ωB97X-D3(BJ) predicts that gaseous CoCp(PMe3)⁻ (doublet, anion of: (cyclopentadienyl)(trimethylphosphine)cobalt) (remark: more diffuse functions might bind the anion more; the ion is at best metastable) has a shortest central atom–ligand distance d(Co–C) of 2.139 angstrom, a longest centre–ligand distance r_max(Co–C) of 2.368 angstrom, a Co–P distance of 2.020 angstrom and a Cp–Co–P bond angle of 157 degrees.